DFT results

transition-state theory on optB88-vdW//r2SCAN+rVV10 (no better than guessing on published processes) predicts that the initial uptake of bis(tert-butylimido)bis(dimethylamido)molybdenum after the inhibitor aniline (100 Pa; a full layer wherever it stays) on bare TiN(100) vs. a-Al₂O₃, σ(OH) = 7.2 nm⁻² (under 10 Pa of precursor) (remark: r2SCAN+rVV10 missed its lab check on sticking probabilities; first steps on ideal surfaces, not a film's selectivity; one patch of a glass that a learned potential made; the slab has a lower form; this approach missed its lab check on selectivity; uptake on TiN(100) may be too low) has a log10 of the uptake rate on TiN(100) over that on Al2O3 (150 °C) of -66.1.